Simulation summary

| compound | symmetry | system | functional | remark | result |
|---|---|---|---|---|---|
| CdZnS2 | - | (110) film, about 10 Å thick ({21-30} on the underlying hexagonal axes), with Se for the outermost S | GGA-PBEsol | - | theoretical min. direct gap 1.497 eV |
| Hf$_4$MoPd(110) slab | P4/mmm | 9.4 Å thin film | rev-vdW-DF2 | - | workfunction 4.43 eV |
| ZrCuGeAs | P4/nmm | - | PET-OMat-S (machine-learned potential) | - | volume 16.8 Å^3/atom |
| Y$_2$PdAs$_2$ | P6$_3$mc | Pd-site Pt, sublattice concentration 1/8 | r²SCAN | - | unit-cell edge length a 4.256 Å; cell parameter along the c axis 14.04 Å; average distance from the dopant site to its 3 nearest neighbors 2.476 Å; change in cell volume per atom -0.014 % |
| ScZn$_3$InO$_6$ | R3m | Zn-site Au (site 3 of 3), sublattice concentration 1/9 | LDA | doubtful: it includes the strain energy of another functional's geometry | energy of substitution 4.63 eV |
| TiMo3Te8 | Pmm2 | I substituting for Te (site 3 of 4), 1 in 16 | r²SCAN | doubtful: it includes the strain energy of another functional's geometry | energy of substitution -0.46 eV |
| LaRuNiAs$_2$(100) slab | P4/nmm | 4.2 Å thin film | HSE | - | workfunction 4.12 eV |
| Sc3Ga2N5 | - | (001) film, about 8 Å thick ({110} on the underlying cubic axes), with Sb for the outermost N | GGA-PBEsol | - | electronic density of states near the Fermi level (within about 0.2 eV) 0.584 states/eV per atom |
| RhIn2 | - | (10-10) film, about 13 Å thick, with Mg for the outermost In | r²SCAN | - | workfunction 3.70 eV |
| Cs$_3$Rb$_3$Bi$_2$(11$\bar{2}$0) slab | P3m1 | 16.1 Å thin film | r²SCAN | - | theoretical min. direct gap 0.177 eV |
| Mo$_2$Re$_2$S$_5$Te$_3$ | Pm | - | LDA | - | electronic density of states near the Fermi level (within about 0.4 eV) 0.427 states/eV per atom |
| TiRhAs | P31m | Ti-site W, sublattice concentration 1/9 | HSE | - | electronic density of states near the Fermi level (within about 0.4 eV) 0.333 states/eV per atom |
| delta′-Ti2N | I41/amd | (101) surface, 11.2 Å film | HSE | - | workfunction 2.72 eV |
| Hg$_3$ZnTe$_4$ | Amm2 | - | r²SCAN | - | unit-cell edge length a 4.558 Å; unit-cell edge length b 9.136 Å; cell parameter along the c axis 12.94 Å |
| V$_2$ZnN | R$\bar{3}$m | neutral Zn vacancy, 28-site supercell, all Δμ = 0 relative to the elemental phases | OFR2 | doubtful: it includes the strain energy of another functional's geometry | defect formation enthalpy ΔH$_f$ 1.98 eV |
| Ag$_2$GeSTe$_2$(100) slab | Cmc2$_1$ | 13.0 Å thin film | LDA | - | electron affinity χ 4.70 eV |